Computed values

surface reaction BH3(ads) + Cl(ads) → BH2(ads) + HCl(ads) on Rh(211) bearing 5.6 preadsorbed Cl per nm², lateral cell area: 1.07 nm²
functional: optB88-vdW//rev-vdW-DF2
remark: the same calculation in rev-vdW-DF2 missed its lab check on clean surfaces' barriers; the layer rearranges into a higher form than its reference, and a lower one may exist
reaction barrier referenced to the separately adsorbed reactants: 0.51 eV
reverse activation energy relative to the separately adsorbed products: 0.40 eV

the reaction CHCHCCHCH* + O* → CHCHCCHC* + OH* on Ir(100)
functional: rev-vdW-DF2
remark: this method missed its lab check; a lower minimum lies just before the saddle
reaction barrier referenced to the separately adsorbed reactants: 0.65 eV